Task: estimate the HSE06 result for Au on Si's site next to interstitial H in diamond cubic Si in Fd-3m (charge 0, spin 1, about Cs symmetry, nucleus: Si with 3 Si at 2.33 to 2.35 Å and 1 Au at 2.36 Å, 2.36 Å from the atom with the most spin) (remark: the ground state is unsure; the isotropic part lacks core polarization).
Answer: ²⁹Si isotropic hf coupling (A$_{xx}$ + A$_{yy}$ + A$_{zz}$)/3 -12.8 MHz and anisotropic part b of the silicon-29 hyperfine interaction (where A∥ = a + 2b) -6.06 MHz

Task: estimate the r2SCAN+rVV10 result for a C atom (in C7H5O2Ru; bonded to H, 2 C and Ru; one of 5 alike) of the adsorbed product of the step O-H* + RuCpEt(CO)2 → O-Ru(C5H5)(CO)2* + C2H6 on (101)-oriented α-cristobalite SiO$_{2}$ with a single-silanol surface concentration of 4.9 × 10¹⁴ cm⁻² (at a coverage of 0.61/nm²) (remark: the product may have lower forms).
Answer: bonded C–H distance 1.08 Å, C–C bond length 1.42 Å, bonded C–Ru distance 2.31 Å and height along the surface normal, measured from the adsorbate-free slab's topmost heavy atom 1.3 Å

Task: estimate the HSE06 result for ZrO$_{2}$:Sc,Ta (12.5 and 12.5 cat%, respectively) in the monoclinic P21/c phase (zero stress, one Zr$_{24}$Sc$_{4}$Ta$_{4}$O$_{64}$ special quasirandom structure (SQS)).
Answer: direction-averaged clamped-strain static permittivity 19.7, minimum principal value of the static relative permittivity tensor at fixed strain 16.4, intermediate principal clamped static permittivity ε^S 20.4 and largest principal static relative permittivity ε^S 22.4

Q: What does transition-state theory on r2SCAN+rVV10 give for HfCl4 adsorbed on a full inhibitor layer of hexafluoroacetylacetone (enol) (bound by Hhfac → C5HO2F6* + ½ H2; 2.0 per nm²) on bare W(110) (1.48 nm² cell) (remark: not checked against measurements; with estimated vibrations)?
A: The molecular desorption activation energy from the local Arrhenius slope at 250 °C is 0.69 eV, the log10 of the prefactor of molecular desorption in s⁻¹ at 250 °C is 18.3, the log10 k$_{des}$ (k$_{des}$ in s⁻¹) for desorption of the intact molecule at 150 °C is 10.1, the log10 k$_{des}$ (k$_{des}$ in s⁻¹) for desorption of the intact molecule at 250 °C is 11.7 and the log10 k$_{des}$ (k$_{des}$ in s⁻¹) for desorption of the intact molecule at 350 °C is 12.7.

Q: What does rev-vdW-DF2//r2SCAN+rVV10 give for iodoethane adsorbed on amorphous Al2O3 with 7.2 OH per nm² (1.11 nm² cell) (remark: not checked against measurements; one patch of a glass that a learned potential made; the slab has a lower form)?
A: The energy change on adsorption of the intact molecule (negative if bound) is -0.60 eV.

Task: estimate the HSE06 (relaxed in HSE06) result for the O-site N dopant in low-density a-InGaZnO$_{4}$ (4.75 g/cc) (parent site O, CN = 3: Ga (1.80 Å), Zn (1.91 Å), Zn (2.10 Å)) (remark: a learned potential made the glass; not checked against measurements, and a related check on crystals missed; one site in one model).
Answer: transition level ε(1+/0) measured down from the CBM 1.45 eV, transition level ε(0/1-) measured down from the CBM 0.56 eV, transition level ε(1+/1-) measured from the VBM 1.71 eV, transition level ε(1+/0) measured from the VBM 1.27 eV and transition level ε(0/1-) measured from the VBM 2.16 eV

Q: What does harmonic transition-state theory on RPBE//rev-vdW-DF2 give for the reaction Ru(cymene)(chd)* → Ru(cyclo[C(C(CH3)2)CHCHC(CH3)CHCH])(chd)* + H* on Ru(10-11) (chd: 1,3-cyclohexadiene, cymene: p-cymene)?
A: The base-10 logarithm of the per-site reverse rate constant in s⁻¹ at 300 °C and unit coverages is -6.6 and the log10 of the probability of reaction per surface impingement from the gas at 300 °C is -16.1.

Q: What does DD-RSH-CAM + a hydrogenic model with r2SCAN's band mass give for silicon replacing indium in cubic In$_{2}$O$_{3}$ (8a site, CN = 6 (O), d$_{avg}$ = 2.18 Å) (remark: the host's gap may be too wide; this method missed its lab check)?
A: The transition level ε(1+/0) measured from the VBM is 3.65 eV and the transition level ε(1+/0) measured down from the CBM is 0.03 eV.

Task: estimate the HSE06 on r2SCAN geometries result for a Ga atom (bonded to 5 O; 2.22 Å from the defect) at an O vacancy (charge +2; the missing O was bonded to 2 In and 2 Ga; nearest metals Ga at 2.2 Å, In at 2.3 Å, In at 2.5 Å, Ga at 2.8 Å and Zn at 3.3 Å) in a-InGaZnO (In:Ga:Zn = 4:1:1) (remark: such values missed their lab check; a learned potential made the glass; includes a lasting rearrangement of the glass).
Answer: ⁷¹Ga quadrupole coupling constant (C_Q) 20.4 MHz

Task: estimate the PBE0-D3(BJ) result for gaseous Zr(NHMe)(NMe2)3.
Answer: magnitude of the dipole moment 0.40 D, orbital energy of the HOMO -5.66 eV, calculated ε$_{LUMO}$ − ε$_{HOMO}$ 5.35 eV, zero point energy 778.1 kJ mol⁻¹, S°(298 K) 609 J/(mol K) and harmonic frequency of the strongest IR band 2959 1/cm

Q: What does LDA give for Al–Ge co-doped polar o-phase Hf$_{0.5}$Zr$_{0.5}$O$_{2}$ (Pca2_1) with Al on 6.25% and Ge on 3.12% of cation sites, compensated by vacancies on 1.56% of O sites (zero stress, one Zr$_{15}$Hf$_{14}$Al$_{2}$GeO$_{63}$ special quasirandom structure (SQS)) (remark: not checked against measurements)?
A: The calculated VBM–CBM gap (counting any defect levels) is 3.6 eV.

Task: estimate the rev-vdW-DF2//r2SCAN+rVV10 result for TiCl$_{4}$ adsorbed at the bare (001) face of monoclinic ZrO$_{2}$ (not dissociated, surface concentration 0.93E14 cm-2) (remark: not checked against measurements; the surface is metastable, as it has a lower form; at best metastable, as a reacted form is lower in r2SCAN+rVV10).
Answer: adsorption energy, defined as E(adsorbate/surface) − E(surface) − E(free adsorbate) -2.48 eV

Task: estimate the rev-vdW-DF2//r2SCAN+rVV10 result for the reaction O-H* + HfCp(NMe2)3 → O-Hf(C5H5)(NMe2)2* + HNMe2 (HfCp(NMe2)3 = (cyclopentadienyl)tris(dimethylamido)hafnium) at a full inhibitor layer of butanethiol (bound by BuSH + OH* → C4H9S* + H2O; 3.3 per nm²), less one molecule per cell, on amorphous HfO$_{2}$ with 6.7 OH/nm² (1.19 nm² supercell) (remark: not checked against measurements; an unconfirmed saddle; one patch of a glass that a learned potential made).
Answer: E$_{TS}$ relative to the separated reactants -0.52 eV, E$_{a}$ from the adsorbed state 0.23 eV and E$_{TS}$(inhibited) − E$_{TS}$(uninhibited), each at its best site 0.88 eV

Q: What does DD-RSH-CAM give for arsenic replacing oxygen in orthorhombic HfZrO$_{4}$ in Cmmm, no. 65 (Wyckoff site 4g with 1 Hf and 2 Zr neighbors at an average distance of 2.10 Å)?
A: The nearest-neighbour As–O distance, charge state +5 is 1.71 Å, the displacement of As from the lattice site in charge state +5 is 1.67 Å, the nearest-neighbour As–O distance, charge state +3 is 1.79 Å, the displacement of As from the lattice site in charge state +3 is 1.59 Å, the nearest-neighbour As–Hf distance, charge state -1 is 2.48 Å and the displacement of As from the lattice site in charge state -1 is 0.80 Å.

Task: estimate the RPBE//rev-vdW-DF2 result for c-[C(CC)CCCHCHCH]* → CCHCHCHC(C)CC* on Mo(321).
Answer: forward barrier E$_{a}$,fwd, referenced to the adsorbed reactant 0.88 eV

Task: estimate the rev-vdW-DF2 result for an ordered monolayer of the phosphonic acid C2H7O3P (R-PO(OH)2 → RPO3H* + H*, R = ethyl, H* on a surface anion) on unfunctionalized Cu$_{2}$O(111) (3.23 molecules/nm², 1 per cell) (remark: not checked against measurements; a non-stoichiometric surface may be more stable; includes a rearrangement of the surface).
Answer: ΔE$_{rxn}$ per molecule (vs uncoated surface + gas, negative if favourable) -2.29 eV and area-normalised energy of reaction between the uncoated substrate and the vapour (negative when exothermic) -7.4 eV/nm²

Q: What does HSE06 band edges on the r2SCAN+rVV10 line-up give for (111)-oriented polar orthorhombic Hf$_{0.5}$Zr$_{0.5}$O$_{2}$ (space group Pca2_1) between short-circuited (0001)-oriented ruthenium electrodes (6 cation planes thick, ordered alloy, at -1% biaxial strain, hcp Ru strained to fit the film, abrupt single-domain model, polarization counted from cubic fluorite) (remark: this method missed its lab check)?
A: The Φ$_{n}$ (P pointing away from the interface) is 2.23 eV, the E$_{C}$ − E$_{F}$ at the interface that the polarisation points towards is 2.46 eV, the Schottky barrier for holes Φ$_{Bp}$ (P away from the contact) is 3.54 eV and the hole barrier height for polarization directed toward the interface is 3.31 eV.

Task: estimate the LAK on r2SCAN geometries result for an In atom (bonded to 5 O at 2.05 to 2.28 Å) in a-InGaZnO (In:Ga:Zn = 1:1:2) (pristine, quenched model 5) (remark: such values missed their lab check, which had only other elements; a learned potential made the glass).
Answer: ¹¹⁵In C_Q 300 MHz

Q: What does r²SCAN give for the Cu-In complex formed by replacing two Ag atoms with one Cu and one In in cubic Ag in Fm$\bar{3}$m, no. 225 (108 atoms in the defect-free supercell)?
A: The distance between the copper and indium atoms in the most energetically favorable arrangement found is 2.87 Å.

Task: estimate the r²SCAN result for an O atom (bonded to 4 Zn; 3.56 Å from the defect) at an O vacancy (charge 0; the missing O was bonded to 2 In and 2 Zn; nearest metals Zn at 1.7 Å, In at 1.8 Å, In at 2.1 Å, Zn at 2.9 Å and Zn at 3.5 Å) in amorphous indium-zinc oxide (1:2 In:Zn) (remark: such values missed their lab check; a learned potential made the glass; it may ionize in a larger cell).
Answer: C_Q(¹⁷O) -0.74 MHz and quadrupolar asymmetry 0.54

Q: What does rev-vdW-DF2 give for solid Zr(C9H19O4Si2)2(OSiMe3)2 (C9H19O4Si2 has SMILES C[Si](C)(C)OC(=O)C=C([O-])O[Si](C)(C)C) (molecular crystal, SG C2/c, 2 f.u./primitive cell) (remark: the volume may be wrong, to judge by measurements)?
A: The mean distance between bonded zirconium and oxygen atoms is 2.103 Å, the closest intermolecular O···H contact is 2.41 Å, the shortest intermolecular H···H distance is 2.22 Å and the closest intermolecular C···H contact is 2.82 Å.

Task: estimate the r2SCAN ΔSCF on r2SCAN+rVV10 geometries result for a surface Co atom (bonded to 7 Si, and to Hf of the adsorbate; 0.5 Å below the adsorbate-free surface's top heavy atom) beside intact adsorbed HfCl4 on clean Si-Co-Si trilayer-terminated CoSi$_{2}$(111) (at a coverage of 0.91/nm²) (remark: its lab check passed, but had no case like this; its calibration, in a metal, may not carry over; at best metastable, as a reacted form is lower).
Answer: Fermi-referenced Co 2p3/2 XPS binding energy calibrated to a single measured peak 778.73 eV

Q: What does scalar-relativistic Hartree-Fock give for an isolated system of one neutral gallium atom and one neutral rhenium atom (lowest potential curve found, separated-atom asymptote set to zero) (remark: not checked against measurements; lacks spin-orbit coupling, which matters here)?
A: The interaction potential at an internuclear distance of 1 Å is 176.7 eV, the interaction potential at an internuclear distance of 1.1 Å is 113.7 eV, the interaction potential at an internuclear distance of 1.2 Å is 74.33 eV, the interaction potential at an internuclear distance of 1.3 Å is 49.56 eV, the interaction potential at an internuclear distance of 1.4 Å is 32.59 eV and the interaction potential at an internuclear distance of 1.5 Å is 21.51 eV.

Q: What does HSE06 ΔSCF on r2SCAN geometries give for a Zn atom (neighbours O at 1.93, 1.96 and 2.11 Å; H at 1.71 Å; nearest metal Zn at 2.84 Å; 1.71 Å from the defect) at an O vacancy holding one H (charge +1; as H on metal; the missing O was bonded to 4 Zn; nearest metals Zn at 1.8 Å, Zn at 2.0 Å, Zn at 2.5 Å, Zn at 3.0 Å and Ga at 3.0 Å) in amorphous gallium-zinc oxide (1:2 Ga:Zn) (remark: not checked against measurements; a learned potential made the glass; without the cell's charged background, about 0.2 eV higher per unit of positive charge)?
A: The Zn 2p binding energy relative to the average for zinc in the defect-free film is 0.15 eV.